Calculated properties

| compound | space group | system | functional | remark | result |
|---|---|---|---|---|---|
| MgSb2As2 | P4_12_12 | H interstitial | r2SCAN, against HSE06's band edges | - | interstitial hydrogen's acceptor level above the valence-band top 0.94 eV |
| YInSe2 | R-3m | interstitial H | a hydrogen-like model (on r2SCAN's band mass) | a hydrogen-like estimate | interstitial hydrogen's acceptor level above the valence-band top 0.00 eV; defect's deepest level, from the nearer band edge 0.00 eV |
| RbGeBr3 | Pna21 | interstitial H | r2SCAN+rVV10, against HSE06's band edges | - | interstitial hydrogen's acceptor level above the valence-band top 0.83 eV; defect's deepest level, from the nearer band edge 0.83 eV |